[r2SCAN+U+rVV10] CaLaFeO4 (space group P4/nmm, #129): net moment = 0.0 μB per atom
[HSE06] cesium hexaiodohafnate (space group Fm-3m, #225): net moment = 0.0 μB per atom
[r2SCAN+rVV10] HfGeTe3 (space group R-3): net moment = 0.0 μB per atom
[r2SCAN] HfTi2Nb4P (space group Cmcm, #63): net moment = 0.0 μB per atom
[PBE] bismuthyl fluoride (space group P4mm, #99): net moment = 0.0 μB per atom
[r2SCAN] CaH(BH4) (space group P3m1, #156): net moment = 0.0 μB per atom
[r2SCAN+rVV10] Zr3Te4S (space group R-3m, #166): net moment = 0.0 μB per atom
[r2SCANh] NaAlS2 (space group I-4m2, #119): net moment = 0.0 μB per atom
[HSE06] BaSr2Ta2O8 (space group R-3m, #166): net moment = 0.0 μB per atom
[r2SCAN] Fe3O5 (space group C2/c, #15): net moment = 0.0 μB per atom
[r2SCAN+rVV10] RbLaHf2O6 (space group P4/mmm, #123): net moment = 0.0 μB per atom
[r2SCAN+rVV10] ScV3O6 (space group R3, #146): net moment = 0.0 μB per atom
[r2SCAN+rVV10] Hg3S2F2 (space group I213, #199): net moment = 0.0 μB per atom
[r2SCAN] Ca2NiGe2 (space group C2/m, #12): net moment = 0.0 μB per atom
[r2SCAN] NaEuPO4 (space group Ama2) (remark: the magnetic order is undecided): net moment = 1.0 μB per atom
[r2SCAN] RhBeAl (space group P4/nmm, #129): net moment = 0.0 μB per atom